When tetragonal MgSeO4 (magnesium selenate) in I-4 (+0.75% (001) biaxial strain) is calculated with PBE0+SOC, the calculated band gap is 7.06 eV.
We ran OFR2 on rhombohedral HfScLaBaO6 in R3 and found that its energy of formation is -3.47 eV per atom.